Simulation summary

Ni_{Fe} (8-fold site) in hexagonal Fe5Ge3 (P63/mcm, hexagonal) (1 in 20) was studied in GGA-PBEsol, where its substitution energy equals -0.10 eV.